Relaxed structures from a DFT study of these cases:
- W on Ga's site with added H near the interface of amorphous HfO2 on amorphous InGaZnO4
- W on Ga's site near the interface of amorphous HfO2 on amorphous InGaZnO4

They can include metastable forms and reference structures, such as a clean host or a free molecule. Learned potentials proposed many of the starting structures, and made any amorphous part.

A periodic cell (Ga19HHf40In20O160WZn20, charge +4), relaxed in r2SCAN:
261
Lattice="11 0 0 0 11 0 0 0 26.3517" pbc="T T T"
O 7.932 1.059 0.061
O 6.057 8.412 0.132
In 1.73 9.296 0.272
O 4.452 5.69 0.44
O 5.204 0.136 0.509
Ga 0.817 4.359 0.705
O 3.444 8.24 0.692
O 10.291 5.566 0.816
In 9.587 2.124 0.931
Zn 5.224 2.084 1.044
O 0.191 7.919 1.192
O 7.63 9.786 1.537
Zn 6.953 7.507 1.617
O 7.144 5.434 1.723
In 4.839 9.591 1.824
In 1.869 1.041 1.907
In 9.689 9.541 1.907
O 0.761 10.257 1.887
Zn 7.265 0.622 2.034
O 0.716 2.842 1.966
O 1.791 5.388 1.979
O 3.624 2.186 2.206
Ga 8.98 5.513 2.176
In 3.644 6.563 2.172
O 6.613 2.439 2.391
O 8.718 7.438 2.405
O 9.28 0.813 2.633
O 9.194 3.669 2.628
Ga 0.675 6.802 2.588
O 5.309 7.77 2.796
O 3.215 10.471 2.837
Zn 2.876 3.795 2.887
Zn 6.144 4.226 2.957
O 2.06 7.78 3.269
O 5.819 10.91 3.381
O 4.434 4.878 3.489
Ga 1.659 9.622 3.583
Zn 4.22 1.005 3.715
O 10.409 5.936 3.656
Zn 8.117 2.495 3.848
In 0.046 3.852 3.754
O 10.349 9.269 3.965
O 1.242 0.649 4.08
In 10.2 0.395 4.551
O 1.908 4.027 4.583
In 9.082 7.607 4.572
In 5.777 7.382 4.753
Ga 6.83 10.485 4.813
O 7.431 6.112 4.893
O 6.739 3.347 5.004
O 7.314 8.777 4.983
O 8.154 0.78 5.173
O 10.183 2.66 5.18
O 3.878 6.666 5.273
O 3.73 1.897 5.403
O 2.171 9.483 5.422
In 3.59 4.604 5.599
Zn 5.473 2.192 6.045
In 2.027 0.668 6.058
Ga 7.14 4.761 6.097
Ga 3.01 8.014 6.116
O 5.917 0.158 6.299
O 10.993 10.753 6.426
O 9.896 7.554 6.517
O 4.776 8.526 6.735
Zn 0.386 8.827 6.713
Ga 10.693 3.141 6.881
Ga 7.779 1.071 7.014
O 5.485 5.015 6.964
O 1.809 7.524 7.381
Ga 4.795 10.236 7.418
O 1.041 1.976 7.53
O 0.063 4.825 7.524
O 8.379 4.88 7.451
Ga 9.728 6.141 7.63
Zn 5.513 6.956 7.623
O 9.264 2.203 7.694
O 6.54 2.306 7.684
O 3.048 4.385 7.671
O 3.075 10.766 7.759
O 8.439 10.635 7.929
Zn 1.709 5.76 8.134
In 10.41 0.441 8.307
O 7.172 7.279 8.549
Zn 2.296 2.792 8.727
Ga 4.739 4.411 8.731
O 0.526 9.582 8.798
In 8.017 3.409 8.958
In 7.453 9.228 9.031
O 5.656 10.415 9.033
O 4.589 6.288 9.214
Ga 2.287 10.021 9.298
Zn 5.61 1.428 9.433
O 4.15 2.741 9.423
O 10.12 6.783 9.409
O 6.338 4.477 9.904
Ga 10.573 8.532 9.969
O 2.016 5.915 10.132
O 3.52 8.843 10.08
O 10.092 0.988 10.245
O 7.281 1.921 10.259
Ga 3.41 7.028 10.43
O 2.238 0.314 10.544
In 6.457 6.533 10.456
O 8.988 9.314 10.482
O 1.505 2.905 10.578
O 9.001 4.01 10.761
Ga 9.654 5.727 10.893
Ga 4.955 9.928 10.894
O 6.353 8.679 10.974
Zn 0.683 1.118 11.241
In 8.43 0.598 11.336
O 5.039 0.709 11.286
O 0.909 8.456 11.264
Ga 1.694 4.555 11.36
In 3.389 1.924 11.489
Zn 6.975 3.356 11.643
O 8.224 6.594 11.665
O 4.597 6.684 11.924
O 0.04 5.176 11.976
O 3.357 4.034 12.08
H 3.297 9.035 12.3
In 8.131 8.657 12.448
In 9.872 3.249 12.656
O 4.078 9.468 12.669
O 7.387 10.602 12.829
O 8.06 2.12 12.87
Ga 4.538 5.098 12.913
O 10.11 9.524 12.856
O 10.835 1.417 12.96
O 6.283 4.451 13.099
W 0.623 8.328 13.08
O 1.758 6.85 13.248
O 2.627 1.175 13.339
Zn 5.225 7.992 13.399
O 0.992 3.733 13.725
O 10.293 7.249 13.67
Zn 7.782 5.939 13.826
O 7.018 7.685 13.887
O 9.312 4.711 14.014
Zn 10.101 10.963 14.032
Hf 0.409 5.572 14.244
Zn 3.268 10.503 14.162
O 1.524 9.303 14.301
Hf 7.059 0.943 14.409
Hf 1.298 1.971 14.596
O 5.275 2.028 14.698
O 4.47 5.329 14.748
O 4.449 8.269 15.185
O 8.617 0.009 15.291
Hf 5.962 3.868 15.302
O 0.414 0.265 15.553
O 10.382 2.536 15.568
O 7.677 2.645 15.582
O 5.871 10.763 15.678
O 1.827 5.808 15.768
O 7.307 5.307 15.863
O 10.292 5.897 15.946
O 2.525 2.559 16.041
O 3.118 10.831 16.043
Hf 9.192 4.146 16.093
Hf 3.695 6.684 16.082
Hf 4.467 1.317 16.54
Hf 9.69 0.985 16.651
Hf 5.847 8.975 16.651
Hf 1.332 9.822 16.818
O 7.599 8.156 16.929
O 5.002 3.48 16.962
O 10.857 8.261 17.107
O 2.484 7.982 17.21
Hf 0.629 6.372 17.397
O 5.19 6.978 17.355
O 0.148 4.139 17.46
Hf 2.01 3.381 17.803
O 8.633 4.638 17.92
Hf 7.149 6.066 17.9
O 10.599 10.636 17.861
O 5.831 1.21 18.038
Hf 9.143 8.809 18.168
O 9.361 2.017 18.306
O 3.486 2.06 18.405
O 2.269 10.333 18.442
O 2.281 5.317 18.467
O 5.198 9.542 18.468
O 8.119 10.543 18.481
O 1.045 2.133 18.999
O 6.106 4.921 19.042
Hf 5.353 3.064 19.098
Hf 3.428 8.527 19.11
O 8.309 7.179 19.152
Hf 10.115 3.76 19.255
O 10.736 6.036 19.253
Hf 9.756 0.455 19.729
O 1.512 7.953 19.717
Hf 6.391 0.179 19.792
Hf 2.617 0.815 19.845
O 9.965 9.123 20.004
O 6.944 2.347 20.152
O 3.865 6.926 20.25
O 8.765 4.683 20.444
Hf 1.603 5.968 20.374
O 4.661 1.186 20.459
O 0.61 0.171 20.709
O 0.625 4.154 20.727
O 3.221 9.858 20.654
O 9.789 2.252 20.79
O 4.366 3.808 20.75
Hf 9.34 6.553 20.9
O 8.167 0.126 20.953
Hf 0.675 9.157 21.198
O 6.028 9.823 21.443
O 2.388 2.017 21.502
Hf 7.66 3.494 21.682
Hf 4.575 5.637 21.745
O 0.182 7.029 21.747
O 8.034 7.772 21.841
Hf 0.489 2.374 21.892
O 6.544 5.209 22.086
O 2.48 5.817 22.161
Hf 4.242 2.324 22.356
Hf 4.218 9.329 22.415
Hf 7.951 9.708 22.41
O 2.138 8.679 22.622
O 10.123 9.506 22.631
O 8.954 5.528 22.798
O 4.101 0.26 22.924
O 6.255 2.448 22.877
O 5.029 7.393 22.948
O 4.176 4.249 23.242
O 8.793 2.853 23.26
O 0.608 0.852 23.47
Hf 7.276 6.673 23.486
Hf 1.539 6.961 23.523
O 0.474 3.45 23.558
O 8.536 0.065 24.025
O 7.2 8.721 24.086
O 3.309 2.139 24.367
Hf 9.687 4.421 24.373
Hf 10.426 10.444 24.431
O 6.153 0.326 24.604
Hf 7.375 1.994 24.576
O 0.098 6.022 24.618
O 4.018 9.297 24.574
O 5.896 5.864 24.818
O 2.976 6.352 24.758
O 0.63 8.631 24.929
Hf 4.161 0.295 24.982
Hf 1.22 2.064 25.015
Hf 3.973 4.329 25.221
O 8.511 6.375 25.167
Hf 4.616 7.425 25.331
O 8.182 3.66 25.567
O 5.551 3.093 25.771
Hf 7.296 10.014 25.786
O 10.715 3.302 25.916
Hf 10.151 7.275 25.877
O 9.304 9.24 25.919
O 10.846 0.776 25.967
O 2.233 3.713 26.041
O 2.398 0.37 26.157
Zn 6.771 4.823 26.264

A periodic cell (Ga19HHf40In20O160WZn20, charge +3, net moment 1 μB), relaxed in r2SCAN:
261
Lattice="11 0 0 0 11 0 0 0 26.3517" pbc="T T T"
O 7.938 1.06 0.053
O 6.068 8.403 0.121
In 1.738 9.285 0.276
O 4.454 5.685 0.43
O 5.205 0.124 0.5
Ga 0.813 4.351 0.702
O 3.456 8.232 0.686
O 10.281 5.551 0.791
In 9.596 2.114 0.942
Zn 5.232 2.075 1.05
O 0.206 7.902 1.179
O 7.629 9.788 1.527
Zn 6.96 7.508 1.622
O 7.15 5.435 1.724
In 4.844 9.589 1.831
In 1.869 1.032 1.913
In 9.69 9.535 1.908
O 0.76 10.249 1.873
Zn 7.277 0.62 2.047
O 0.708 2.829 1.953
O 1.793 5.38 1.966
O 3.625 2.176 2.198
Ga 8.986 5.509 2.172
In 3.656 6.554 2.18
O 6.63 2.438 2.378
O 8.736 7.444 2.381
O 9.291 0.789 2.626
O 9.198 3.66 2.621
Ga 0.687 6.796 2.585
O 5.321 7.77 2.793
O 3.21 10.461 2.831
Zn 2.889 3.787 2.89
Zn 6.161 4.222 2.977
O 2.069 7.779 3.255
O 5.82 10.909 3.377
O 4.44 4.881 3.465
O 10.412 5.93 3.638
Ga 1.65 9.614 3.588
Zn 4.214 0.993 3.719
In 0.052 3.843 3.753
Zn 8.128 2.5 3.865
O 10.374 9.257 3.958
O 1.238 0.641 4.073
In 10.199 0.385 4.559
O 1.913 4.025 4.574
In 9.092 7.6 4.569
In 5.782 7.376 4.76
Ga 6.829 10.482 4.815
O 7.448 6.102 4.863
O 6.734 3.352 4.994
O 7.328 8.776 4.964
O 8.154 0.782 5.167
O 10.176 2.658 5.176
O 3.865 6.665 5.256
O 3.725 1.882 5.397
O 2.172 9.478 5.422
In 3.597 4.601 5.602
Zn 5.463 2.2 6.05
In 2.029 0.663 6.06
Ga 7.145 4.767 6.087
Ga 3.015 8.011 6.122
O 5.923 0.158 6.301
O 10.995 10.748 6.43
O 9.901 7.556 6.518
O 4.78 8.524 6.737
Zn 0.391 8.825 6.728
Ga 10.689 3.147 6.88
Ga 7.776 1.07 7.014
O 5.495 5.019 6.966
O 8.382 4.882 7.444
O 1.817 7.535 7.398
Ga 4.798 10.234 7.421
O 1.036 1.978 7.53
O 0.063 4.831 7.526
Ga 9.725 6.148 7.639
Zn 5.541 6.957 7.621
O 9.262 2.205 7.694
O 6.538 2.308 7.683
O 3.05 4.39 7.682
O 3.079 10.772 7.769
O 8.447 10.638 7.932
Zn 1.71 5.764 8.134
In 10.414 0.45 8.312
O 7.2 7.273 8.56
Zn 2.298 2.795 8.72
Ga 4.743 4.411 8.73
O 0.527 9.591 8.816
In 8.017 3.416 8.955
In 7.466 9.227 9.035
O 5.664 10.412 9.039
O 4.603 6.294 9.214
Ga 2.294 10.024 9.303
Zn 5.609 1.427 9.426
O 4.148 2.739 9.431
O 10.129 6.788 9.424
O 6.337 4.473 9.916
Ga 10.58 8.537 9.987
O 2.02 5.921 10.137
O 3.525 8.846 10.092
O 10.081 0.999 10.255
O 7.276 1.926 10.258
Ga 3.42 7.029 10.425
In 6.468 6.531 10.457
O 8.991 9.32 10.508
O 2.243 0.302 10.572
O 1.506 2.901 10.578
O 9.002 4.013 10.766
Ga 9.662 5.728 10.902
Ga 4.964 9.929 10.893
O 6.357 8.674 10.99
Zn 0.68 1.118 11.232
In 8.406 0.584 11.324
O 5.053 0.709 11.295
O 0.913 8.467 11.296
Ga 1.703 4.553 11.35
In 3.395 1.916 11.489
Zn 6.969 3.353 11.64
O 8.229 6.586 11.689
O 4.598 6.678 11.93
O 0.051 5.166 11.984
O 3.358 4.026 12.089
H 3.292 9.048 12.271
In 8.13 8.653 12.463
In 9.872 3.242 12.64
O 4.069 9.466 12.67
O 7.383 10.596 12.847
O 8.061 2.111 12.873
Ga 4.542 5.092 12.911
O 10.109 9.519 12.898
O 10.852 1.424 12.969
O 6.287 4.441 13.111
W 0.622 8.329 13.108
O 1.762 6.854 13.28
O 2.642 1.169 13.353
Zn 5.227 7.991 13.383
O 1.009 3.731 13.743
O 10.291 7.234 13.663
Zn 7.784 5.933 13.805
O 7.013 7.683 13.906
O 9.317 4.701 14.013
Zn 10.092 10.988 14.029
Hf 0.415 5.563 14.243
Zn 3.268 10.488 14.167
Hf 7.06 0.943 14.408
O 1.516 9.291 14.352
Hf 1.309 1.968 14.595
O 5.277 2.026 14.705
O 4.469 5.322 14.75
O 4.446 8.273 15.178
O 8.616 0.012 15.299
Hf 5.964 3.868 15.303
O 0.414 0.271 15.561
O 10.384 2.538 15.576
O 7.68 2.646 15.587
O 5.873 10.762 15.684
O 1.832 5.792 15.78
O 7.309 5.306 15.864
O 10.297 5.896 15.946
O 2.535 2.553 16.047
O 3.122 10.827 16.049
Hf 9.192 4.146 16.086
Hf 3.694 6.684 16.069
Hf 4.469 1.314 16.541
Hf 5.848 8.968 16.64
Hf 9.692 0.988 16.652
Hf 1.329 9.818 16.809
O 7.601 8.153 16.932
O 5.005 3.477 16.967
O 10.855 8.257 17.109
O 2.482 7.975 17.209
O 5.192 6.968 17.341
Hf 0.633 6.369 17.397
O 0.153 4.138 17.464
Hf 2.014 3.38 17.802
O 8.637 4.636 17.917
Hf 7.152 6.063 17.896
O 10.594 10.631 17.862
O 5.834 1.208 18.043
Hf 9.142 8.807 18.168
O 9.359 2.011 18.314
O 3.488 2.058 18.41
O 2.265 10.328 18.44
O 2.283 5.311 18.476
O 5.194 9.533 18.456
O 8.114 10.537 18.491
O 1.046 2.128 18.995
O 6.108 4.921 19.041
Hf 5.356 3.063 19.098
Hf 3.427 8.526 19.104
O 8.312 7.175 19.151
Hf 10.117 3.755 19.253
O 10.736 6.033 19.253
Hf 9.758 0.451 19.731
O 1.511 7.949 19.717
Hf 6.397 0.181 19.795
Hf 2.618 0.81 19.843
O 9.964 9.121 20.005
O 6.947 2.347 20.155
O 3.869 6.926 20.246
O 8.763 4.677 20.435
Hf 1.603 5.965 20.373
O 4.663 1.184 20.46
O 3.227 9.856 20.649
O 0.612 0.165 20.706
O 4.364 3.806 20.747
O 0.625 4.151 20.727
O 9.792 2.249 20.793
Hf 9.341 6.543 20.898
O 8.17 0.128 20.958
Hf 0.675 9.153 21.197
O 6.033 9.819 21.437
O 2.389 2.014 21.499
Hf 7.668 3.493 21.688
Hf 4.575 5.635 21.741
O 0.181 7.025 21.747
O 8.041 7.766 21.839
Hf 0.491 2.372 21.895
O 6.543 5.205 22.08
O 2.482 5.816 22.158
Hf 4.244 2.32 22.355
Hf 4.222 9.323 22.411
Hf 7.957 9.703 22.41
O 2.142 8.677 22.616
O 10.126 9.501 22.627
O 8.95 5.508 22.788
O 4.104 0.255 22.919
O 6.256 2.449 22.873
O 5.033 7.388 22.937
O 4.176 4.247 23.238
O 8.796 2.845 23.266
O 0.608 0.848 23.465
Hf 7.276 6.669 23.483
Hf 1.541 6.96 23.524
O 0.477 3.448 23.555
O 8.538 0.055 24.021
O 7.198 8.719 24.078
O 3.31 2.133 24.359
Hf 9.684 4.422 24.38
Hf 10.427 10.438 24.433
O 6.155 0.327 24.598
Hf 7.372 1.998 24.582
O 0.098 6.021 24.608
O 4.022 9.291 24.567
O 5.898 5.86 24.811
O 2.978 6.349 24.751
O 0.634 8.627 24.923
Hf 4.162 0.29 24.98
Hf 1.219 2.055 25.015
O 8.516 6.376 25.148
Hf 3.971 4.325 25.219
Hf 4.621 7.421 25.336
O 8.167 3.673 25.558
O 5.546 3.084 25.767
Hf 7.296 10.014 25.784
O 10.709 3.29 25.908
Hf 10.154 7.273 25.874
O 9.305 9.234 25.912
O 10.846 0.767 25.96
O 2.228 3.711 26.028
O 2.398 0.366 26.147
Zn 6.756 4.822 26.274

A periodic cell (Ga19HHf40In20O160WZn20, charge -2), relaxed in r2SCAN:
261
Lattice="11 0 0 0 11 0 0 0 26.3517" pbc="T T T"
O 7.923 1.034 0.036
O 6.077 8.366 0.027
In 1.778 9.251 0.23
O 4.417 5.682 0.33
O 5.191 0.089 0.443
O 3.519 8.245 0.633
Ga 0.847 4.266 0.731
O 10.32 5.406 0.766
In 9.582 2.098 0.936
O 0.505 7.699 0.989
Zn 5.211 2.029 1.068
Zn 6.981 7.434 1.516
O 7.532 9.776 1.515
O 8.928 7.42 1.636
O 7.199 5.395 1.663
In 4.922 9.547 1.804
In 9.633 9.589 1.833
O 0.741 10.142 1.843
In 1.864 0.969 1.928
O 0.661 2.707 1.915
O 1.825 5.243 2.044
Zn 7.275 0.602 2.108
Ga 9.014 5.461 2.148
In 3.665 6.542 2.09
O 3.628 2.123 2.275
O 6.647 2.406 2.355
Ga 0.745 6.73 2.521
O 9.305 0.719 2.578
O 9.235 3.608 2.635
O 5.378 7.715 2.736
O 3.214 10.383 2.765
Zn 6.267 4.196 2.995
Zn 3.088 3.781 3.095
O 2.099 7.753 3.159
O 4.583 5.019 3.283
O 5.837 10.82 3.383
O 10.384 5.98 3.538
Ga 1.705 9.544 3.572
Zn 4.216 0.853 3.748
In 0.11 3.793 3.745
Zn 8.195 2.457 3.938
O 10.138 9.188 3.874
O 1.179 0.475 4.055
O 7.71 5.964 4.394
In 10.141 0.275 4.58
O 1.933 3.861 4.642
In 9.062 7.564 4.608
In 5.633 7.087 4.713
O 7.2 8.565 4.893
Ga 6.785 10.311 4.853
O 6.833 3.382 4.97
O 8.114 0.675 5.11
O 10.169 2.565 5.143
O 3.56 6.568 5.168
O 1.952 9.276 5.441
O 3.796 1.227 5.53
In 3.671 4.543 5.804
Ga 7.295 4.9 5.873
In 1.921 0.55 6.093
Zn 5.196 2.512 6.06
Ga 2.917 7.888 6.21
O 5.824 5.843 6.417
O 6.043 10.97 6.388
O 9.921 7.493 6.5
O 10.913 10.717 6.492
O 4.637 8.515 6.688
Zn 0.353 8.799 6.82
Ga 10.613 3.014 6.893
Ga 7.645 0.971 6.985
O 0.075 4.729 7.371
O 8.322 4.96 7.42
Ga 4.73 10.215 7.408
O 1.736 7.437 7.548
O 0.956 1.899 7.61
O 6.42 2.275 7.603
Ga 9.801 6.059 7.584
O 9.13 2.2 7.707
O 2.968 10.672 7.713
Zn 5.623 7.194 7.779
O 3.021 4.327 7.911
O 8.425 10.557 7.867
Zn 1.652 5.645 8.23
In 10.276 0.401 8.437
Zn 2.157 2.644 8.916
In 7.764 3.481 8.868
O 7.138 7.612 8.871
O 0.514 9.528 8.902
O 5.419 10.482 9.1
O 4.479 6.46 9.231
Zn 5.481 1.404 9.293
O 10.291 6.588 9.337
Ga 2.285 10.02 9.28
Ga 4.239 4.55 9.371
In 7.464 9.548 9.489
O 4.02 2.643 9.639
O 6.098 4.602 9.996
O 3.519 8.829 9.951
Ga 10.925 8.212 10.061
O 6.996 2.111 10.241
O 2.378 5.434 10.245
O 9.98 1.001 10.379
O 2.255 0.341 10.493
O 8.928 4.032 10.618
In 6.282 6.689 10.571
Ga 3.192 7.1 10.554
O 1.411 2.784 10.772
Ga 9.553 5.741 10.832
O 9.475 8.922 10.856
Ga 4.62 9.851 11.119
In 8.048 0.541 11.187
O 1.393 7.85 11.22
Zn 0.619 0.955 11.371
O 6.087 8.698 11.43
In 3.448 1.772 11.589
Zn 6.703 3.401 11.624
O 5.082 0.512 11.707
Ga 1.708 4.34 11.658
O 8.118 6.506 11.685
O 0.006 5.297 11.883
H 10.542 9.749 11.859
O 4.479 6.611 11.965
O 3.549 3.851 12.135
In 9.633 3.271 12.497
O 0.253 10.091 12.471
In 8.411 8.491 12.65
O 3.446 9.198 12.682
O 7.856 2.11 12.795
Ga 4.492 5.093 13.006
O 10.788 1.693 13.085
O 6.293 4.49 13.147
W 1.354 8.389 13.119
O 8.223 10.55 13.126
Zn 5.18 8.145 13.246
O 10.435 7.736 13.317
O 2.57 1.13 13.398
O 1.272 4.056 13.583
Zn 7.65 5.929 13.733
O 9.333 4.825 13.912
Hf 0.365 5.977 13.9
O 6.986 7.71 13.942
Zn 10.121 10.966 13.862
O 2.32 6.762 13.952
Zn 3.283 10.421 14.171
Hf 7.258 0.957 14.492
Hf 1.347 2.235 14.486
O 5.433 2.051 14.724
O 4.567 5.243 14.834
O 1.43 9.142 14.776
O 4.476 8.461 15.095
Hf 6.11 3.874 15.309
O 8.787 0.058 15.475
O 0.523 0.476 15.536
O 7.92 2.652 15.578
O 10.609 2.843 15.594
O 5.995 10.806 15.668
O 7.422 5.368 15.802
O 10.612 6.101 15.794
Hf 3.609 6.749 15.808
O 2.659 2.602 15.967
Hf 9.405 4.436 16.008
O 3.212 10.852 16.06
O 2.166 5.436 16.386
Hf 4.489 1.368 16.485
Hf 9.848 1.245 16.574
Hf 5.819 8.989 16.563
Hf 1.27 9.928 16.747
O 7.603 8.193 16.895
O 5.168 3.5 16.968
O 5.211 6.957 17.096
O 2.471 7.966 17.221
O 10.861 8.339 17.199
O 0.133 4.357 17.523
Hf 0.783 6.513 17.512
Hf 2.066 3.631 17.639
O 8.652 4.737 17.83
Hf 7.103 6.134 17.824
O 10.52 10.752 17.815
O 5.769 1.225 18.065
Hf 9.094 8.881 18.135
O 9.305 2.069 18.31
O 3.464 2.263 18.377
O 5.139 9.545 18.396
O 2.234 10.43 18.409
O 8.002 10.529 18.598
O 1.019 2.334 18.887
O 2.296 5.289 18.877
O 6.057 5.029 19.024
Hf 5.338 3.132 19.079
O 8.249 7.246 19.125
Hf 3.389 8.662 19.111
Hf 10.067 3.797 19.212
O 10.655 6.114 19.274
Hf 9.66 0.498 19.693
Hf 2.514 0.991 19.743
O 1.526 7.901 19.747
Hf 6.351 0.224 19.801
O 9.964 9.195 19.967
O 6.901 2.388 20.161
O 4.572 1.256 20.427
O 8.651 4.707 20.352
Hf 1.372 5.903 20.52
O 4.193 7.486 20.541
O 3.03 9.986 20.646
O 0.532 0.281 20.655
O 4.372 3.88 20.748
O 9.697 2.285 20.779
O 0.388 4.183 20.868
Hf 9.249 6.558 20.854
O 8.119 0.197 21
Hf 0.688 9.229 21.134
O 5.998 9.853 21.421
O 2.306 2.122 21.47
Hf 7.677 3.523 21.696
Hf 4.573 5.727 21.688
O 0.061 7.092 21.795
O 7.997 7.778 21.828
Hf 0.385 2.34 21.92
O 6.51 5.245 22.056
O 2.503 5.986 22.132
Hf 4.203 2.346 22.305
Hf 4.164 9.266 22.297
Hf 7.944 9.723 22.39
O 2.065 8.733 22.612
O 10.102 9.57 22.575
O 8.898 5.436 22.748
O 4.069 0.241 22.847
O 6.232 2.491 22.874
O 5.064 7.389 23.052
O 4.128 4.297 23.197
O 8.807 2.824 23.263
O 0.593 0.835 23.452
Hf 7.263 6.657 23.489
O 0.479 3.44 23.567
Hf 1.442 7.047 23.571
O 8.521 0.069 24.014
O 7.276 8.716 24.075
O 3.304 2.128 24.306
Hf 9.681 4.435 24.413
Hf 10.413 10.419 24.421
O 6.137 0.31 24.54
O 3.982 9.28 24.49
Hf 7.379 1.969 24.555
O 0.022 6.052 24.626
O 2.902 6.396 24.733
O 5.894 5.789 24.781
Hf 4.145 0.263 24.9
O 0.583 8.654 24.892
Hf 1.213 2.032 25.009
O 8.487 6.279 25.125
Hf 3.971 4.299 25.176
Hf 4.606 7.395 25.261
O 8.167 3.615 25.566
O 5.512 3.052 25.772
Hf 7.26 10.019 25.769
O 10.845 0.727 25.944
O 10.709 3.23 25.88
O 9.3 9.275 25.933
O 2.236 3.673 26.012
Hf 10.047 7.258 26.014
O 2.403 0.359 26.12
Zn 6.749 4.774 26.247
